Computed values

Ge3Si11 (space group I-4m2) | PET-OMat-S (machine-learned potential) | elastic constant C44: 69.23 GPa | Poisson's ratio (Hill average): 0.212 | Vickers hardness (empirical estimate): 8.696 GPa | longitudinal speed of sound in a polycrystal: 7.284 km/s | transverse speed of sound in a polycrystal: 4.402 km/s | elastic Debye temperature: 524.9 K
SiSe2 (space group I-42d) | PET-OMAD-S (machine-learned potential) | elastic constant C44: 25.23 GPa | highest zone-centre vibration of the computed cell: 440.8 cm⁻¹ | Poisson's ratio (Hill average): 0.209 | longitudinal speed of sound in a polycrystal: 3.172 km/s | transverse speed of sound in a polycrystal: 1.923 km/s | elastic Debye temperature: 215.3 K